PBEsol on HSE06 geometries run on zinc-blende GaAs (F-43m), Cr on Ga's site, charge -1, spin 2, about Cs symmetry, nucleus: Ga with 4 As at 2.41 to 2.46 Å, 4.07 Å from the atom with the most spin, mean of 2 alike finished: spin density integrated over the atom's Voronoi cell = 0.019 electrons
PBEsol run on polar orthorhombic Pca2_1 phase of HfO2 with 12.5% of its cations replaced by Y clustered on neighbouring sites and 3.12% of its O sites vacant for charge compensation, polar–spacer layer exchange pathway, uniform ferroelectric switching in a Hf28Y4O62 supercell at zero stress (remark: the same calculation in r2SCAN+rVV10 missed its lab check; real films switch at far lower fields) finished: intrinsic coercive field for forward switching, from the steepest slope of the energy path = 9.9 MV/cm, intrinsic coercive field from the maximum slope of the switching path, backward = 3.6 MV/cm
r2SCAN-D4/SMD//B3LYP-D4 run on Si–O scission (cluster: Si(CH3)(OH)2-OSiH3, model for: low-k OSG, etchant: aq. OH⁻), associative attack at 1 molar etchant, with 6 more water molecules included explicitly (remark: this method missed its lab check) finished: ΔGRC relative to isolated reactants (T = 25 °C) = -20.4 kJ/mol, activation free energy from the separated reactants to the first transition state (Si–O bond formation) at 25 °C = 42.5 kJ/mol, free energy of the adduct intermediate relative to the isolated reactants at 25 °C = 24.2 kJ/mol, ΔG(isolated reactants → transition state 2) for cleavage of the Si–O bond at 25 °C = 36.6 kJ/mol, ΔGPC relative to isolated reactants (T = 25 °C) = -23.6 kJ/mol
PBEsol run on H/Si(110) (H-capped everywhere but the reacting site), band of the antisymmetric Si-Cl stretch of Cl bonded to Si (2 modes per cell) at the reacting site after the step SiCl4(g) → SiCl3* + Cl* (at two bonded surface atoms (bare Si and bare Si)), cell covering 1.3 square nanometres (remark: not checked against measurements; the product may have lower forms) finished: out-of-plane IR intensity per cell = 0.0 km/mol
ωB97M-V//r2SCAN+rVV10 with a CCSD(T) cluster correction run on H/Ge(001)-(2×1), reaction SiH3CH3(g) + H* → SiH2CH3* + H2(g) (exchange with a surface group; the two bonds swap partners) at a surface Sn atom next to Ge, cell cross-section 2.56 nm² parallel to the surface (remark: not checked against measurements) finished: adsorption energy before reaction, E(adsorbed) − E(separated) = -0.32 eV, energy change on going from the separated reactants to the separated products = -0.40 eV, reaction energy excluding product desorption (separated reactants to adsorbed products) = -0.42 eV, energy of desorption of the gaseous product = 0.02 eV
HSE06-D3(BJ)//r2SCAN+rVV10 with a ωB97M-V cluster correction run on hydroxylated (101) face of α-cristobalite (SiO2) bearing 4.9 Q³ silanols per nm², etch step (*O)SnF3 + H2O(g) → *OH + SnF3(OH)(g) (H2O breaking the last Sn-O back bond; once the site has reacted with 2 HF; Sn in place of the reacting Si atom; the site also has a dative bond to *OH), computational cell spanning 1.63 nm² in the surface plane (remark: not checked against measurements; a better way to the gas may need less; other bonds change too) finished: desorption energy E_des of the volatile product = 1.74 eV
HSE06 run on fully strained Al0.25Ga0.75N on (0001) GaN, N atom (bonded to 4 Ga at 1.94 to 1.97 Å; 5.1 Å from the defect's centre; 1.0 Å into the Al0.25Ga0.75N from the interface at the Ga face (0001) of GaN) at an N vacancy (charge +1; 6.1 Å into the Al0.25Ga0.75N from the interface at the Ga face (0001) of GaN) in a stack (remark: one small model of the interface; the alloy is an ordered stand-in) finished: ground-state intrinsic atomic orbital charge q_IAO of N = -0.86 e
r2SCAN run on heavily doped InP (F-43m) with 3.12% substitution of In by Zr ([Zr] = 6.1×10²⁰ cm⁻³), periodic array of neutral dopants, at the undoped r2SCAN+rVV10 lattice, a competing form, site symmetry -43m (remark: not checked against measurements) finished: relative energy ΔE with respect to the lowest-energy configuration of site symmetry -42m = 0.04 eV, mean nearest-neighbour distance of zirconium = 2.543 Å, distance of Zr from the ideal lattice position = 0.00 Å, magnetic moment per impurity atom = 0.93 μ_B
LAK on r2SCAN geometries run on amorphous multicomponent oxide with In, Ga and Zn cations in a mole ratio of 1:3:2, In atom (bonded to 6 O; 2.04 Å from the defect) at an O vacancy (charge +2; the missing O was bonded to 1 In, 2 Ga and 1 Zn; nearest metals In at 2.0 Å, Ga at 2.3 Å, Zn at 2.4 Å, Ga at 2.4 Å and In at 2.7 Å) (remark: such values missed their lab check, which had only other elements; a learned potential made the glass; includes a lasting rearrangement of the glass) finished: indium-115 quadrupolar coupling C_Q = 250 MHz
collision-limit rate theory on CCSD(T)//ωB97X-D3(BJ) run on vapor-phase conversion of YCl3 and Zn(C2H5)2 into Y(C2H5)Cl2 and Zn(C2H5)Cl by exchange of ligands (remark: not checked against measurements; no saddle was found, and the real rate may be far lower) finished: upper bound on log10 k_HPL at 100 °C (k in cm³/molecule/s) = -18.2, upper bound on log10 k_HPL at 200 °C (k in cm³/molecule/s) = -16.2, upper bound on log10 k_HPL at 300 °C (k in cm³/molecule/s) = -14.9, upper bound on log10 k_HPL at 400 °C (k in cm³/molecule/s) = -14.0
B3LYP-D4/C-PCM run on third transition state in the aqueous cleavage of the Ge-Ge bond of Ge(GeH3)(OH)F-GeH3 (a cluster model of germanium) by HF2⁻, 3 further explicit waters, etchant at 1 mol/L, associative path; at this point: H transfer finished: germanium–germanium separation along the bond to the leaving group = 4.405 Å, abs(ν_imag) = 928 1/cm
HSE06 ΔSCF on r2SCAN geometries run on amorphous-phase In2O3, In atom (with a share of the trapped electrons; neighbours O at 2.07, 2.15 and 2.27 Å; nearest metal In at 2.75 Å; 3.99 Å from the defect) at interstitial H (charge -1; as a hydroxyl; nearest metals In at 2.6 Å, In at 2.7 Å, In at 2.7 Å, In at 2.9 Å and In at 2.9 Å) (remark: not checked against measurements; a learned potential made the glass; metals trap two of the electrons, and in HSE06 such forms are almost never as stable as charge +1; includes a lasting rearrangement of the glass; without the cell's charged background, about 0.2 eV higher per unit of positive charge) finished: In 3d core-level binding energy shift relative to the In average in the defect-free film = -0.14 eV
r2SCAN+rVV10 run on acetic acid adsorbed on GaN(10-10), with one OH on each top Ga and one H on each top N, adsorbed without dissociation, 1.01/nm² finished: energy cost of deforming the surface to its adsorbed geometry = 0.25 eV, adsorbate deformation energy = 0.14 eV, interaction energy of the deformed adsorbate and surface = -1.39 eV, ΔEc,nl on adsorption (nonlocal dispersion term) = -0.25 eV
rev-vdW-DF2 run on pristine Mo(110) slab, band of the C-H stretch of CH3 bonded to Mo and Si (the 2nd highest in wavenumber of 3 such; one mode per cell) at the reacting site after the step SiHMe3 → SiMe3* + H*, cell covering 1.1 square nanometres (remark: the product may have lower forms) finished: ⟨d⟩ of the stretching bonds = 1.135 Å
CCSD(T)//ωB97X-D3(BJ) run on vapor-phase conversion of SnH2Cl2 and BH3 into SnH3Cl and BH2Cl by exchange of ligands (remark: not checked against measurements; its basis overbinds saddles with such heavy atoms, so the barrier is probably too low) finished: enthalpy barrier at 298 K with respect to the free reactants on the singlet potential energy surface = 1.4 kJ/mol
LAK on r2SCAN geometries run on amorphous InZnO_x (In/Zn = 5/1), O atom (bonded to 2 In and 1 Zn at 2.00 to 2.10 Å), quenched sample no. 4, free of defects (remark: such values missed their lab check; a learned potential made the glass) finished: electric quadrupole coupling constant C_Q of the O-17 nucleus = 3.11 MHz